DFT results

1. α-cristobalite SiO2(101) slab bearing 4.9 single silanols (≡Si-OH) per square nanometer of surface, band of the antisymmetric C-H stretch of CH3 bonded to N (the higher in wavenumber of 2 such; 3 modes per cell) at the reacting site after the step O-SiMe3* + ZrCp(NMe2)3 → O-Zr(C5H5)(NMe2)2* + SiMe3(NMe2) (earlier: SiMe3(NMe2) binds at O-H and loses NMe2 as HNMe2), 1.6 nm² supercell: r2SCAN+rVV10 (remark: such values missed their lab check in r2SCAN+rVV10; the product may have lower forms) harmonic wave number of the lowest-energy mode in the band 3080 cm⁻¹, harmonic vibrational frequency of the band's highest mode 3107 cm⁻¹